formula	space group	system	expt.	functional	remark	result
monoclinic La₇RuPdTe₂	Cm, no. 8	neutral point defect V_La (site 7 of 7), 33-atom supercell, elemental reference states	-	PET-OMAD-S (machine-learned potential)	-	formation enthalpy 1.46 eV
orthorhombic TaWMo₂	Cmm2, no. 35	-	-	MACE-MPA-0 (machine-learned potential)	-	cell volume per atom 16.4 Å3/atom
rhombohedral SnBiSbSe₄	R3m, no. 160	neutral point defect Se_Bi, 28-site supercell	-	LDA	-	computed highest occupied to lowest unoccupied eigenvalue gap 0.000 eV
trigonal Si₂CGe	P3m1, no. 156	(11-20) surface plane, thickness t = 6.9 Å	-	LDA	doubtful: the gap is so narrow that the bands may be crossed or inverted	computed band gap Eg 0.08 eV
zinc-blende InSb	-	-	band gap = 0.17 eV (sphalerite, 300 K, direct)	r2SCAN	-	computed band gap Eg 0.00 eV
W4SSe7	Cm	sheet, 1 layer	-	LDA	doubtful: it includes the strain energy of another functional's geometry	formation energy from the elements -0.53 eV per atom
CrB-type CaSi	Cmcm, no. 63	(001) surface plane, thickness t = 9.7 Å	-	RPBE	doubtful: it includes the strain energy of another functional's geometry	surface formation energy 0.62 J/m2
orthorhombic PbHfS₃	Pnma, no. 62	-	-	PBE	-	computed band gap Eg 1.05 eV